DFT results

crystal & system & theory & remark & result \\
\hline
clean amorphous HfO$_{2}$ & reaction Ru(tmm)(CO)3 → Ru(tmm)(CO)2* + CO (Ru(tmm)(CO)3 = tricarbonyl(trimethylenemethane)ruthenium) at a full inhibitor layer of aniline (bound by aniline → C6H6N* + H*; 1.7 per nm²), 1.19 nm² surface unit cell, gas-phase pressure of 10 Pa & transition-state theory on HSE06-D3(BJ)//r²SCAN+rVV10 & not checked against measurements; an unconfirmed saddle; one patch of a glass that a learned potential made; with estimated vibrations & k$_{B}$ T² d ln k/dT for the reaction from the adsorbed state at 250 °C 2.00 eV; log10 of the rate constant from the adsorbed state in s⁻¹ at 250 °C -6.5; log10 k$_{r}$ (reverse reaction, k$_{r}$ in s⁻¹) at 250 °C 5.9; log10 of the reaction probability per impingement at T = 250 °C -16.5 \\
pristine TiN(100) & reaction Hf(OtBu)4 → Hf(OtBu)3* + OtBu* (Hf(OtBu)4 = tetrakis(tert-butoxo)hafnium), 1.78 nm² surface unit cell, gas-phase pressure of 10 Pa & transition-state theory on rev-vdW-DF2//r²SCAN+rVV10 & this method missed its lab check on sticking probabilities; crowded by its periodic images; the product can fall back, so it assumes a further step that takes 1 s & lg(r$_{net}$ / s⁻¹) per site, competing pathways excluded, T = 150 °C -8.6; lg(r$_{net}$ / s⁻¹) per site, competing pathways excluded, T = 250 °C -6.6; lg(r$_{net}$ / s⁻¹) per site, competing pathways excluded, T = 350 °C -5.2; lg(r$_{net}$ / s⁻¹) per site, competing pathways excluded, T = 450 °C -5.5 \\